First-principles data

LDA + Kubo-Greenwood on PBEsol geometries run on NbAl₃ (No. 139), random distribution of Nb on the Al sublattice, D0₂₂-type, defect concentration 8% on the aluminum sublattice, 6.2 per 100 sites overall, no phonons, direction-averaged (remark: not checked against measurements; the true value may be far higher, owing to localization; may be somewhat high, as the method gives the perfect crystal a resistivity too; the host has few or slow carriers, so it may be off severalfold) finished: residual resistivity = 326 μΩ cm, residual resistivity per defect concentration = 52 μΩ cm per % of sites